Simulation summary

With r2SCAN with HSE06 band edges, we obtain for Mg on Zn's site in MgZn3S4 (P-43m) (in the growth that favours it most) a formation energy E<sub>f</sub> of the defect with charge 0 for a Fermi level at the top of the valence band of 0.07 eV.
Calculations on Nd replacing Na (NdNa) in HoNaRb<sub>2</sub>F<sub>6</sub> (I4/m) with r2SCAN with HSE06 band edges yield a N<sub>unpaired</sub> (excluding 4f, q = +2) of 0.00, a N<sub>unpaired</sub> (excluding 4f, q = +1) of 1, a N<sub>unpaired</sub> (excluding 4f, q = 0) of 0.00 and a N<sub>unpaired</sub> (excluding 4f, q = -1) of 1.